Simulation summary

According to transition-state theory on HSE06-D3(BJ)//r²SCAN+rVV10, H2O adsorbed on a full inhibitor layer of butylphosphonic acid (bound by BuPO3H2 + OH* → PC4H10O3* + H2O; 3.4 per nm²) on a-SiO₂ (4.1 OH/nm²) (1.45 nm² surface unit cell) (remark: r2SCAN+rVV10 missed its lab check on layers' densities and losses; one patch of a glass that a learned potential made; the slab has a lower form) has an Arrhenius activation energy for molecular desorption (250 °C) of 0.76 eV, a lg(k_des/s⁻¹), molecular desorption, T = 150 °C of 7.0, a lg(k_des/s⁻¹), molecular desorption, T = 250 °C of 8.8, a lg(k_des/s⁻¹), molecular desorption, T = 350 °C of 10.0 and a lg(k_des/s⁻¹), molecular desorption, T = 450 °C of 10.8.